PBEsol on r2SCAN geometries run on cubic RhAl (Pm-3m), vacancy-mediated migration of Pt, substitutional on the Rh site, paired with V_Rh (remark: not checked against measurements; an upper bound; activation energies built on it missed their lab check) finished: migration barrier (in all three dimensions) = 3.64 eV, top of the highest hop in which the guest moves (above the lowest guest-vacancy pair) = 3.50 eV
DFT-PBEsol run on diffusion of the pair of substitutional Al and a vacancy on Ta sites in bulk WC-type TaN (remark: not checked against measurements; not relaxed in its magnetic state) finished: migration barrier = 3.39 eV
DFT-r2SCAN run on diffusion of the interstitial O in bulk fluorite CoSi2 (remark: not checked against measurements) finished: migration barrier = 1.15 eV
PBEsol on r2SCAN geometries run on trigonal V2N (P-31m), Ge hopping between interstitial positions (remark: not checked against measurements) finished: migration barrier (within the (001) plane) = 1.78 eV, migration barrier (in all three dimensions) = 2.78 eV, solution energy at the highest saddle (against bulk Ge) = 6.62 eV
optB86b-vdW on r2SCAN geometries run on W2C (P-31m), Zn migration by the vacancy mechanism, on W's site, paired with a vacancy of W (remark: not checked against measurements; activation energies built on it missed their lab check) finished: migration barrier (along [001]) = 2.76 eV, upper bound on the migration barrier (in all three dimensions) = 3.27 eV, top of the highest hop in which the guest moves (above the lowest guest-vacancy pair) = 2.42 eV
DFT-r2SCAN run on orthorhombic MoN (Pnma), vacancy-mediated migration of Li, replacing molybdenum, paired with a molybdenum vacancy, with b < c < a (remark: not checked against measurements; the perfect host can distort, which makes this less sure; a structure wasn't relaxed in its final electronic state; activation energies built on it missed their lab check) finished: migration barrier (along [010]) = 2.36 eV, upper bound on the migration barrier (within the (100) plane) = 2.66 eV, upper bound on the migration barrier (in all three dimensions) = 3.25 eV, top of the highest hop in which the guest moves (above the lowest guest-vacancy pair) = 0.92 eV
RPBE on r2SCAN geometries run on hexagonal MoP (P-6m2), vacancy-mediated migration of In, substitutional on the Mo site, paired with V_Mo (remark: not checked against measurements; a structure wasn't relaxed in its final electronic state; a saddle isn't fully relaxed; activation energies built on it missed their lab check) finished: migration barrier (within the (001) plane) = 3.78 eV, upper bound on the migration barrier (in all three dimensions) = 4.48 eV, top of the highest hop in which the guest moves (above the lowest guest-vacancy pair) = 0.53 eV
RPBE run on diffusion of the pair of substitutional Ni and a vacancy on Cu sites in bulk θ-CuAl2 (remark: not checked against measurements; a path might leave an antisite behind) finished: migration barrier = 1.28 eV